Computed values

Compound & Space group & Case & expt. & Method & Remark & Result \\
\hline
BeCuSeTe & Cc & - & - & r2SCAN meta-GGA & - & reflectance at 589 nm 7.762 %; refractive index at 589 nm 1.326; optical extinction coefficient at a wavelength of 589 nm 0.583; refractive index at 193 nm 2.251; optical extinction coefficient at a wavelength of 193 nm 1.837 \\
ZrSnS$_3$Te & P3m1 & neutral S vacancy defect (VS) (site 2 of 3), cell size N$_{atoms}$ = 24 & - & r2SCAN meta-GGA & - & DOS within ~0.4 eV of E$_F$ 0.165 states/eV per atom \\
HfTa$_2$VC$_3$ & R3m & neutral Ta vacancy defect (Va$_{\mathrm{Ta}}$) (site 1 of 2), cell size N$_{atoms}$ = 28 & - & MS1 & - & DOS within ~0.4 eV of E$_F$ 0.434 states/eV per atom \\
langasite Ba$_3$Fe$_3$Si$_2$TaO$_{14}$ & - & neutral interstitial Si (Si$_{\mathrm{i}}$), cell size N$_{atoms}$ = 46 & - & r2SCAN meta-GGA & not the ground state & cell spin magnetic moment 26 μB; maximum local spin moment 3.642 μB \\
In$_2$SnTe & I$\bar{4}$2d & Cd substitutional on In (CdIn), substitution level 1/16 & - & DFT-LDA & doubtful: the moment doesn't fit the electron count, so bands are partly filled on this k-mesh & cell spin magnetic moment 0.572 μB; maximum local spin moment 0.105 μB \\
HfPd$_2$Cu & Pmmn & Ti substitutional on Hf (TiHf), substitution level 1/8 & - & r2SCAN meta-GGA & - & DOS within ~0.4 eV of E$_F$ 0.409 states/eV per atom \\
Ta$_2$SbO$_7$F & Cmmm & - & - & r2SCAN meta-GGA & - & harmonic mean of the directional hole effective masses 2.176 m₀ \\
CsAg$_2$BrCl$_2$ & Cmcm & - & - & GGA-PBEsol & - & average volume per atom 30.4 Å^3/atom \\
ZnO(11$\bar{2}$0) surface & R3m & t$_{film}$ = 6.4 Å & bulk ZnO (wurtzite, P63mc): band gap 3.4 eV (300 K) & HISS & - & computed band gap 3.86 eV \\
InGa$_5$N$_3$As$_3$ & P3m1 & C substitutional on N (CN) (site 1 of 3), substitution level 1/12 & - & r2SCAN meta-GGA & - & lattice constant a 3.633 angstrom; cell parameter along the c axis 18.26 angstrom; ⟨d$_{NN}$⟩ (dopant site, 4-fold coordination) 2.067 angstrom; relative change in volume per atom 0.218 % \\
Zr$_2$In$_9$ & P$\bar{3}$m1 & Nb substitutional on Zr (NbZr), substitution level 1/6 & - & r2SCAN meta-GGA & - & lattice constant a 6.198 angstrom; cell parameter along the c axis 7.981 angstrom; ⟨d$_{NN}$⟩ (dopant site, 12-fold coordination) 3.146 angstrom; relative change in volume per atom 0.416 % \\
AgCl & P42/mnm & (110) surface, 17.5 Å film & AgCl (Fm-3m): electron affinity 3 eV & GGA-PBEsol & doubtful: the cells may differ in a second way, such as a distortion that only some of them made, so their differences needn't come from the stated change & electron affinity χ 4.86 eV \\
RhPt$_8$Pd$_2$(100) surface & C2/m & t$_{film}$ = 13.6 Å & - & r2SCAN meta-GGA & - & mean nearest-neighbour distance 2.707 angstrom; film thickness measured between the outermost atomic centers 12.82 angstrom; shortest interatomic distance 2.675 angstrom \\
β-TeO$_3$ & - & Ta substitutional on Te (TaTe), substitution level 1/8 & - & r2SCAN meta-GGA & - & cell spin magnetic moment 1 μB; maximum local spin moment 0.055 μB \\
Hf3Nb3TiC7 & Cm & neutral C vacancy (site 2 of 7), 42-atom cell & - & GGA-PBEsol & - & DOS within ~0.4 eV of E$_F$ 0.244 states/eV per atom \\
Hf$_2$TiPt$_2$NiAl$_3$ & Amm2 & - & - & GGA-PBEsol & doubtful: the cell and its end members may not have kept one structure & excess enthalpy over a mechanical mixture of P$\bar{6}$2m Hf$_3$Pt$_2$NiAl$_3$ and P$\bar{6}$2m Ti$_3$Pt$_2$NiAl$_3$ 11.05 meV per atom \\
Ta$_5$Nb$_3$C$_8$ & P4/mmm & Hf substitutional on Ta (HfTa) (site 2 of 2), substitution level 1/10 & - & SOGGA & - & ΔE$_{sub}$ -0.85 eV \\
AgCuZn$_2$ & I$\bar{4}$m2 & - & - & GGA-PBEsol & - & DOS within ~0.4 eV of E$_F$ 0.228 states/eV per atom \\
CaTiPbO$_5$ & P$\bar{1}$ & - & - & GGA-PBEsol & - & harmonic mean of the directional hole effective masses 1.846 m₀ \\
La$_6$In$_2$Sb & - & slab model of the (10$\bar{1}$0) surface, about 8 Å thick, orientation given in the ordered crystal's axes, with gallium in place of the outermost indium & - & r2SCAN meta-GGA & doubtful & DOS within ~0.2 eV of E$_F$ 1.389 states/eV per atom \\
Mo$_3$CoNi$_2$Si$_3$(010) surface & Imm2 & t$_{film}$ = 8.1 Å & - & GGA-PBEsol & - & work function 4.76 eV \\
LaNiN & P4$_2$/mmc & Cl substitutional on N (ClN), substitution level 1/8 & - & r2SCAN meta-GGA & - & lattice constant a 3.737 angstrom; cell parameter along the c axis 7.377 angstrom; ⟨d$_{NN}$⟩ (dopant site, 2-fold coordination) 2.071 angstrom; relative change in volume per atom 4.407 % \\
SrAuP(11$\bar{2}$0) surface & P6$_3$/mmc & t$_{film}$ = 8.6 Å & - & LAK & - & E$_{vac}$ − E$_{VBM}$ 3.66 eV \\
BeZnI$_4$ & I222 & Cu substitutional on Zn (CuZn), substitution level 1/8 & - & EV93 & - & cell spin magnetic moment 1.069 μB; maximum local spin moment 0.357 μB \\